Calculated properties

Li4Au4Ge [I4/mmm, no. 139]
functional: HSE06
mean atomic volume: 16.4 A^3/atom

Al4Cu2Rh [Cmmm, no. 65], (001) plane strained biaxially by -1%
functional: LDA
calculated band-gap energy: 0.00 eV

NbNaS2 [P-6m2, no. 187], (0001) plane strained biaxially by -1%
functional: B1WC
calculated band-gap energy: 1.20 eV

W4Ta3 [R3m, no. 160]
functional: SevenNet-0 (machine-learned potential)
enthalpy of formation: -0.22 eV per atom

Fe3CoN4 [Amm2, no. 38]
functional: r2SCAN
average DOS within approximately ±0.4 eV of the Fermi level: 0.543 states/eV per atom
relative energy vs. Pc ordering: 0.581 meV/atom

W2RuNi2Si4 [P3m1]
functional: PBEsol
mean atomic volume: 14.6 A^3/atom

Ni5Hf4Y [P4/mmm, no. 123]
functional: PET-OMat-S (machine-learned potential)
remark: without LO-TO splitting
maximum zone-center phonon frequency (no LO-TO splitting): 173 cm^-1

Hf2WS2Se4 [P3m1], -1.2% uniaxial strain along [1-100]
functional: rev-vdW-DF2
average strain perpendicular to the loading direction: 0.315 %

CuLaBaS2Se [Cmcm, no. 63]
functional: SevenNet-l3i5 (machine-learned potential)
enthalpy of formation: -1.70 eV per atom

GaNi2Y [P6_3/mmc, no. 194], -4.5% equibiaxial strain in (0001), other strain components zero
functional: PBEsol
average DOS within approximately ±0.2 eV of the Fermi level: 0.561 states/eV per atom
energy relative to the unstrained structure: 71.50 meV/atom
direction-averaged in-plane stress σip (positive for tension): -17.26 GPa

In6Cr6P2N [C2/m, no. 12]
functional: PBEsol
enthalpy of formation: -0.04 eV per atom

Pb3Si13 [R3m, no. 160], ε = +3% along [0001], all other strain components zero
functional: MS0
average DOS within approximately ±0.4 eV of the Fermi level: 0.129 states/eV per atom

C2N2 [Pbca, no. 61], (001) plane strained biaxially by +1%
functional: HSE06+D3
lattice parameter a: 6.205 Å
lattice parameter b: 7.241 Å
cell length c: 6.276 Å
crystal density: 1.226 g cm⁻³
average nearest-neighbor distance ⟨dNN⟩: 1.153 Å
shortest bond length from N to its first coordination sphere: 1.153 Å

Al7Cu4Rh [Cmm2, no. 35], at p = 16 GPa
functional: LDA
average DOS within approximately ±0.4 eV of the Fermi level: 0.299 states/eV per atom

Bi2PbMg [P4/mmm, no. 123]
functional: PBEsol
average DOS within approximately ±0.2 eV of the Fermi level: 0.492 states/eV per atom
average band velocity magnitude at EF: 9.156 10⁵ m/s

Ca4SbSe2Cl [I4/mmm, no. 139]
functional: MACE-MPA-0 (machine-learned potential)
mean atomic volume: 28.2 A^3/atom

MoNb4Ti [F-43m, no. 216], in the TiV4Mo lattice
functional: PET-OMat-S (machine-learned potential)
VRH shear modulus G: 70.87 GPa
Hill-averaged Young's modulus: 200.8 GPa
elastic modulus C11: 460.7 GPa
elastic modulus C12: 374.2 GPa
elastic modulus C44: 98.67 GPa
ν (Hill average): 0.417

CoUBa2O6 [Fm-3m, no. 225]
functional: r2SCAN
remark: doubtful
average DOS within approximately ±0.2 eV of the Fermi level: 0.609 states/eV per atom
spin polarization around the Fermi energy: -98.47 %

SrBi2TiO6 [R3], at 3 GPa
functional: TPSS
conduction-band effective mass: 1.63 m_0

C8H18N2Te4 [C2/m, no. 12]
functional: PBEsol
calculated smallest valence-to-conduction band gap at the same k-point: 0.918 eV

Au2Ba2Te2Se [C2/m, no. 12]
functional: PET-OMat-S (machine-learned potential)
bulk modulus B: 27 GPa

Mg2Ni3Pt3 [Pmmm, no. 47]
functional: HSE06
mean atomic volume: 14.2 A^3/atom

NbInO4 [P2/c, no. 13], (001) plane strained biaxially by -2%
functional: AM05
conduction-band effective mass: 1.14 m_0

HfTi3N2 [P4mm], +2.25% uniaxial strain along [001]
functional: vdW-DF3-opt2
calculated band-gap energy: 0.00 eV

ZnCu2Zr5 [I4/mmm, no. 139]
functional: PBEsol
mean atomic volume: 18.2 A^3/atom

Ti5NbNi6 [Immm]
functional: r2SCAN+rVV10
enthalpy of formation: -0.35 eV per atom

Mg3WN4 [C2/m], +1% biaxial strain in the (001) plane
functional: mTASK
directional harmonic mean hole mass ⟨1/mh*⟩⁻¹: 0.855 m_0

Cu5Ti [F-43m, no. 216]
functional: HISS
mean atomic volume: 12.8 A^3/atom

ZnPb2MgSe4 [I-4, no. 82]
functional: r2SCAN
mean atomic volume: 30.9 A^3/atom

NiAs-type VS [P6_3/mmc, no. 194], at p = 5 GPa
functional: HSE06
average DOS within approximately ±0.2 eV of the Fermi level: 0.553 states/eV per atom
average band velocity magnitude at EF: 5.457 10⁵ m/s

Cu3MoTi4 [P4/mmm, no. 123]
functional: PBEsol+DMFT
largest screened d-shell local moment in the paramagnetic phase: 0.614 μB
largest unscreened (instantaneous) d-shell local moment: 1.749 μB
quasiparticle mass enhancement 1/Z: 1.443

Al2AgNi6 [Fmmm, no. 69]
functional: PBEsol+DMFT
largest screened d-shell local moment in the paramagnetic phase: 0.162 μB
largest unscreened (instantaneous) d-shell local moment: 1.001 μB
quasiparticle mass enhancement 1/Z: 1.625